Computed values

We ran optB88-vdW on the Ge_Ta defect in 1T-tantalum disulfide (substituted fraction x = 1/9) (remark: doubtful: it includes the strain energy of another functional's geometry) and found that its substitution energy is 2.44 eV.

When the Ni_Si defect (site 2 of 2) in iron disilicide (space group Cmce, #64) (substituted fraction x = 1/16) is calculated with DFT-PBEsol, the substitution energy is 1.99 eV.

We ran DFT-r2SCAN on the Se_Cl defect in KClF2 (space group R-3m, #166) (substituted fraction x = 1/8) and found that its substitution energy is 0.54 eV.

When the Ir_V defect in scheelite lutetium orthovanadate (substituted fraction x = 1/4) is calculated with DFT-PBEsol, the substitution energy is 7.78 eV.

When the Hg_In defect (site 2 of 2) in CsYIn2Cl6 (space group R3, #146) (substituted fraction x = 1/6) is calculated with DFT-PBEsol, the substitution energy is 1.38 eV.

We ran r2SCAN+rVV10 on the Pt_Ni defect in Ir2NiCu2Al3 (space group Cmm2, #35) (substituted fraction x = 1/4) (remark: doubtful: it includes the strain energy of another functional's geometry) and found that its substitution energy is -0.34 eV.

When S substituting for O (site 1 of 3) in Sr2Zr3O8 (space group C2/m) (1 in 16) is calculated with vdW-DF2 (remark: doubtful: it includes the strain energy of another functional's geometry), the substitution energy is 3.07 eV.

When the Li_Mg defect (next to 1 Bi, 1 In and 10 Mg) in Mg14InBi (space group P-6m2, #187) (substituted fraction x = 1/42) is calculated with GAM, the substitution energy is -0.15 eV.